compound  symmetry  theory  remark  result
Mg3CdZn2Se6  P1  vdW-DF2  -  hole mass (harmonic mean over directions) 0.321 m_e; energy of mixing from Mg2ZnSe3 and Cd2ZnSe3 in the Cc structure 1.410 meV/atom
RbBaHgSb  F-43m  DFT (r2SCAN)  -  hole mass (harmonic mean over directions) 0.414 m_e
InAlTe$_{2}$  #8  r²SCAN+rVV10  -  hole mass (harmonic mean over directions) 0.395 m_e
GeSiS2Se2  C2  DFT (PBEsol)  -  hole mass (harmonic mean over directions) 1.056 m_e; shear modulus (Hill average) 14.82 GPa; Young's modulus (Hill average) 36.30 GPa; Poisson's ratio (Hill average) 0.224; longitudinal speed of sound in a polycrystal 3.377 km/s
YAgTe2  Pmm2  MS0  doubtful  hole mass (harmonic mean over directions) 0.424 m_e
triclinic W₂SeSTe₂  P1  rVV10  -  hole mass (harmonic mean over directions) 1.187 m_e; shear modulus (Hill average) 24.98 GPa; Young's modulus (Hill average) 62.78 GPa; highest zone-centre vibration of the computed cell 353.0 cm⁻¹; energy of mixing from WSeTe and WSTe in the Pm structure 3.017 meV/atom; Poisson's ratio (Hill average) 0.257
Ca2Nb2O7  Cmc21  DFT (r2SCAN)  -  hole mass (harmonic mean over directions) 1.897 m_e
Al5PSb4  I-4  vdW-DF-cx  -  hole mass (harmonic mean over directions) 0.230 m_e
SrCaBi2O6  R3  DFT (r2SCAN)  -  hole mass (harmonic mean over directions) 2.506 m_e; highest zone-centre vibration of the computed cell 611.8 cm⁻¹; energy of mixing from CaBiO3 and SrBiO3 in the R3 structure -20.57 meV/atom
ScInNb$_{2}$O$_{8}$  #3  DFT (LDA)  doubtful  hole mass (harmonic mean over directions) 2.286 m_e
Ca$_{6}$Si$_{2}$SO  #12  DFT (r2SCAN)  -  hole mass (harmonic mean over directions) 0.252 m_e; highest zone-centre vibration of the computed cell 350.9 cm⁻¹
GaBr2I  P63/mmc  DFT (r2SCAN)  -  hole mass (harmonic mean over directions) 1.092 m_e
NaLiZnSe2  P3m1  AM05  -  hole mass (harmonic mean over directions) 0.472 m_e
Ag$_{2}$NaIrH$_{6}$  #225  DFT (PBEsol)  -  hole mass (harmonic mean over directions) 0.857 m_e; highest zone-centre vibration of the computed cell 2334 cm⁻¹
Pb$_{4}$S$_{3}$Se  #59  DFT (PBEsol)  -  hole mass (harmonic mean over directions) 0.423 m_e
Mg3ZnGe2O8  R-3m  DFT (r2SCAN)  doubtful  hole mass (harmonic mean over directions) 1.423 m_e
GaNbO$_{4}$  #216  WC  doubtful  hole mass (harmonic mean over directions) 3.594 m_e
Cs$_{3}$RbTlBr$_{5}$  #1  DFT (PBEsol)  doubtful  hole mass (harmonic mean over directions) 1.655 m_e
Al2Ga2GeO8  C2/m  AK13  -  hole mass (harmonic mean over directions) 4.544 m_e
KNa$_{2}$H$_{2}$F  #38  r²SCAN+D4  -  hole mass (harmonic mean over directions) 1.677 m_e; highest zone-centre vibration of the computed cell 930.1 cm⁻¹; energy of mixing from K3H2F and Na3H2F in the I4/mmm structure 46.03 meV/atom
Rb$_{2}$TaNbS$_{6}$  #44  HISS+SOC  -  hole mass (harmonic mean over directions) 0.872 m_e
Rb$_{2}$AuBr  #160  DFT (r2SCAN)  -  hole mass (harmonic mean over directions) 3.050 m_e
BiSbAlS4Cl  Cm  v2-sregTM  doubtful  hole mass (harmonic mean over directions) 0.772 m_e
PTeS$_{2}$  #1  optB86b-vdW  -  hole mass (harmonic mean over directions) 1.044 m_e
Sn$_{3}$GeSe$_{4}$  #8  r²SCAN+rVV10  -  hole mass (harmonic mean over directions) 1.033 m_e; highest zone-centre vibration of the computed cell 232.9 cm⁻¹; energy of mixing from GeSe and SnSe in the I4/m structure 5.745 meV/atom
LiAgTa2Se6  R3  DFT (PBEsol)  -  hole mass (harmonic mean over directions) 0.497 m_e; shear modulus (Hill average) 18.39 GPa; Young's modulus (Hill average) 50.15 GPa; elastic constant C11 89.71 GPa; elastic constant C12 46.40 GPa
SrLa$_{2}$TiO$_{6}$  #148  DFT (PBEsol)  -  hole mass (harmonic mean over directions) 1.535 m_e; shear modulus (Hill average) 47.88 GPa; Young's modulus (Hill average) 124.6 GPa; elastic constant C11 220.1 GPa; elastic constant C12 93.66 GPa
TlCdInCl$_{6}$  #149  DFT (r2SCAN)  -  hole mass (harmonic mean over directions) 0.844 m_e
Na$_{2}$CdSiSe$_{4}$  #121  N12  -  hole mass (harmonic mean over directions) 0.964 m_e; shear modulus (Hill average) 12.87 GPa; Young's modulus (Hill average) 33.52 GPa; elastic constant C11 36.68 GPa; elastic constant C12 24.92 GPa
Mg$_{2}$GeO$_{4}$  #74  DFT (PBEsol)  doubtful  hole mass (harmonic mean over directions) 3.081 m_e
SrLa2Te2F4  I4/mmm  optPBE-vdW  -  hole mass (harmonic mean over directions) 0.490 m_e; shear modulus (Hill average) 35.73 GPa; Young's modulus (Hill average) 90.80 GPa; elastic constant C11 114.0 GPa; elastic constant C12 47.68 GPa
LiKHgTe  #216  mBJ  -  hole mass (harmonic mean over directions) 0.441 m_e